crystal	space group	case	method	remark	average outward movement of the atoms coordinating the defect site [Å]	greatest distance moved by any host atom [Å]
Mg2MnSe3	Cm, monoclinic	neutral vacant Se site (next to 2 Mg and 2 Mn), cell size N_atoms = 30	r²SCAN	not the ground state	-0.329	0.374
RbPS3	Immm, orthorhombic	neutral vacant P site, cell size N_atoms = 40	HSE	-	-0.362	1.721
Mg2RhAu	P4/mmm	neutral Rh vacancy, 32-atom cell	r²SCAN	-	-0.005	0.061
Y2Pd3CuGa4	P-4m2, tetragonal	neutral vacant Ga site (site 1 of 3), cell size N_atoms = 30	r²SCAN	-	-0.313	0.317
Mg2ZrO4	C2/m, monoclinic	neutral vacant O site (next to 2 Mg and 2 Zr), cell size N_atoms = 42	HSE	-	0.010	0.182
Ru3GaAl2	Cmmm, orthorhombic	neutral Ga-on-Al antisite defect, cell size N_atoms = 24	r²SCAN	-	-0.009	0.022
Sc3MnAl3Si2	P31m, trigonal	neutral Si-on-Al antisite defect, cell size N_atoms = 27	r²SCAN	not the ground state	-0.021	0.108
Sc3NbO	Pm-3m	neutral Nb-on-Sc antisite, 40-atom cell	r²SCAN	-	0.052	0.176
BaScAuS3	Cmcm, orthorhombic	neutral Au-on-S antisite defect (3-fold site), cell size N_atoms = 36	GGA-PBEsol	-	0.021	0.377
HfSnPt2S8	P1	neutral S-on-Pt antisite (site 2 of 2), 24-atom cell	r2SCAN+D3(BJ)	-	0.081	0.174
Nb3V8Al	P3m1, trigonal	neutral Al-on-Nb antisite defect (next to 1 Al, 3 Nb and 12 V), cell size N_atoms = 36	r²SCAN	-	-0.012	0.079
Mg4YPt5	P4/mmm	neutral Pt vacancy (site 1 of 3), 40-atom cell	r²SCAN	-	0.010	0.033
In3Ga5Se5S3	P3m1, trigonal	neutral S-on-Se antisite defect (site 2 of 5), cell size N_atoms = 64	r2SCAN+D3(BJ)	-	-0.038	0.038
Ag4Cu	I4/mmm, tetragonal	neutral Ag-on-Cu antisite defect, cell size N_atoms = 25	r²SCAN	-	0.050	0.072
Mg4As3	I-43d, cubic	neutral vacant Mg site, cell size N_atoms = 56	r²SCAN	-	-0.050	0.290
Ba3MnSn2O9	P-3m1, trigonal	neutral vacant Sn site, cell size N_atoms = 30	r²SCAN	-	0.167	0.218
Cd3HgZn2Te6	P1	neutral Te vacancy (site 6 of 6), 36-atom cell	HSE	-	-0.121	1.820
Zn4S3Te	R3m	neutral S vacancy (site 1 of 3), 32-atom cell	r²SCAN	-	-0.194	0.779
BaZn3P3	Pm-3n, cubic	neutral P-on-Zn antisite defect, cell size N_atoms = 28	r²SCAN	-	-0.197	0.243
InGa3PAs3	R3m, rhombohedral	neutral vacant Ga site (site 2 of 3), cell size N_atoms = 32	r²SCAN	-	-0.066	0.258
HfTi2Zn3	P4/mmm	neutral Zn vacancy (next to 8 Ti and 6 Zn), 24-atom cell	r²SCAN	-	-0.059	0.111
B2 TiZn	-	neutral vacant Zn site, cell size N_atoms = 32	r²SCAN	-	-0.119	0.119
RuCu8Al3	P3m1, trigonal	neutral vacant Cu site (site 6 of 8), cell size N_atoms = 36	r²SCAN	-	-0.056	0.269
SnSi7Ge8	P-42m	neutral Si vacancy (site 3 of 4), 32-atom cell	r²SCAN	-	-0.260	0.300